Simulation summary

Formula	System	Method	Static relative permittivity ε_r normal to c at constant strain	Static k value along c at fixed strain
wurtzite Al₀.₇₅Sc₀.₂₅N with 4.17% of the anions replaced by P	fully relaxed Al₃₆Sc₁₂P₂N₄₆ supercell, one special quasi-random structure	DFT-HSE06	9.42	12.31